Computed values

According to r2SCAN, Hf6NiAlSb (P-62c) has a crystallographic density Dx of 11.82 g/cm^3, a formation energy with respect to competing phases of 6 meV/atom, a cohesive energy per atom of 5.89 eV atom⁻¹ and a density of states at the Fermi level of 0.56 per eV per atom.

At the r2SCAN level, Sc₆Al₂O (Fm-3m, No. 225) shows a crystallographic density Dx of 3.28 g/cm^3, a formation energy with respect to competing phases of 40 meV/atom, a cohesive energy per atom of 4.76 eV atom⁻¹ and a density of states at the Fermi level of 0.82 per eV per atom.

According to r2SCAN, Ti₃Si (I-4, No. 82) has a crystallographic density Dx of 4.38 g/cm^3, a formation energy with respect to competing phases of 23 meV/atom, a cohesive energy per atom of 5.19 eV atom⁻¹ and a density of states at the Fermi level of 0.90 per eV per atom.

At the r2SCAN level, ScZrTiReOs₂ (P4mm, No. 99) shows a crystallographic density Dx of 12.70 g/cm^3, a formation energy with respect to competing phases of 160 meV/atom, a cohesive energy per atom of 6.74 eV atom⁻¹ and a density of states at the Fermi level of 0.77 per eV per atom.

At the r2SCAN+rVV10 level, Sr₅Cd₃Sb₃F₇ (P3, No. 143) shows a crystallographic density Dx of 5.08 g/cm^3, a formation energy with respect to competing phases of 149 meV/atom and a cohesive energy per atom of 4.19 eV atom⁻¹.

According to PBEsol, SrCo₂O₄ (Pnma, No. 62) has a crystallographic density Dx of 6.50 g/cm^3 and a formation energy with respect to competing phases of 95 meV/atom.

According to r2SCAN, PbYTaO₆ (P2/c, No. 13) has a crystallographic density Dx of 8.27 g/cm^3 and a cohesive energy per atom of 6.23 eV atom⁻¹.

At the r2SCAN level, ErPt₆Ga (P4/mmm, No. 123) shows a crystallographic density Dx of 18.38 g/cm^3, a formation energy with respect to competing phases of 15 meV/atom and a density of states at the Fermi level of 0.68 per eV per atom.